According to r2SCAN, Li2NpS3 (C2/m) has a formation energy of -1.72 eV per atom.
According to r2SCAN, La6MgCu (I4/mmm) has a formation energy of -0.03 eV per atom.
At the r2SCAN+rVV10 level, GdPoAt (Pmmn) shows a formation energy of -1.31 eV per atom.
At the r2SCAN level, Ta14Al (P42/mnm) shows a formation energy of -0.04 eV per atom.
According to r2SCAN, RhZn2Ge (P63/mmc) has a formation energy of -0.32 eV per atom.
According to r2SCAN, NbPt6Sn (P4/mmm) has a formation energy of -0.52 eV per atom.
According to r2SCAN, ZnB9N (R-3m) has a formation energy of -0.25 eV per atom.
According to r2SCAN, NiCuZn6 (I4/mmm) has a formation energy of -0.09 eV per atom.
According to r2SCAN, SrFe2In9 (P6/mmm) has a formation energy of -0.08 eV per atom.
According to r2SCAN, SrInSi (C2/m) has a formation energy of -0.47 eV per atom.
According to r2SCAN, La4PtSi3 (Pmm2) has a formation energy of -0.89 eV per atom.
According to r2SCAN+rVV10, C13H19N5O3 (P-1) has a formation energy of -0.26 eV per atom.
At the r2SCAN+rVV10 level, Ag2InSiTe4 (Fmm2) shows a formation energy of -0.11 eV per atom.
At the r2SCAN level, IrAgZn2 (P4/mmm) shows a formation energy of -0.16 eV per atom.
At the r2SCAN+rVV10 level, Cs2RbAg3Bi2 (R-3m) shows a formation energy of -0.30 eV per atom.
At the r2SCAN+U level, LiCuMnCl4 (Imma) shows a formation energy of -1.45 eV per atom.
According to r2SCAN, LiAc2RuO6 (C2/m) has a formation energy of -2.72 eV per atom.
According to r2SCAN+rVV10, ordered YOI0.5Br0.5 (P4mm) has a formation energy of -3.15 eV per atom.
According to r2SCAN, Y2MnCuC (P4/mmm) has a formation energy of -0.29 eV per atom.
At the r2SCAN level, TiMn2Co5 (I4/mmm) shows a formation energy of -0.20 eV per atom.
At the r2SCAN level, Zr2Ni3Ge (P63/mmc) shows a formation energy of -0.55 eV per atom.
According to r2SCAN+rVV10, ordered Rb0.5Na0.5CeS2 (Imma) has a formation energy of -2.06 eV per atom.
At the r2SCAN level, V5GaAl2 (I4/mmm) shows a formation energy of -0.23 eV per atom.
According to r2SCAN, Fe2Al (I4/mmm) has a formation energy of -0.20 eV per atom.
At the r2SCAN level, Sr2PdGa10 (I4/mmm) shows a formation energy of -0.48 eV per atom.
According to r2SCAN+U, CaBi2MnO6 (R3) has a formation energy of -1.90 eV per atom.
At the r2SCAN level, KRhF5 (Imma) shows a formation energy of -2.18 eV per atom.
At the r2SCAN level, La5RhAu2 (Pbam) shows a formation energy of -0.70 eV per atom.
At the r2SCAN level, LuSc2N3 (P-3m1) shows a formation energy of -2.12 eV per atom.
According to r2SCAN, Hf3Ni2Zn3 (P-62m) has a formation energy of -0.36 eV per atom.
At the r2SCAN level, YSc5Zn4 (P4/mmm) shows a formation energy of -0.30 eV per atom.
According to r2SCAN+rVV10, FrTl4Br5 (Immm) has a formation energy of -1.11 eV per atom.